According to PBEsol, Al2NiRh [P4/mmm] (-3.6% (001) biaxial strain) has a strain normal to the (001) plane of 5.719 %.